Computed values

Within r²SCAN, the (11-20) surface of TiTaRu4Al2 [R-3m, rhombohedral] (10.7 Å film) is found to have a density of states within about 0.2 eV of the Fermi energy of 0.352 states/eV per atom. Within GGA-PBEsol, RuIr6 [C2/m, monoclinic] is found to have a lattice constant a of 8.547 Å, a cell length b of 3.823 Å and a lattice constant c of 6.045 Å. Within GGA-PBE, the (110) surface of B2 RhAl [Pm-3m] (4.2 Å film) is found to have a density of states within about 0.2 eV of the Fermi energy of 0.612 states/eV per atom. Within SevenNet-0 (machine-learned potential), KMg2Zn2AsO3 [Amm2, orthorhombic] is found to have a volume per atom of 18 Å³/atom.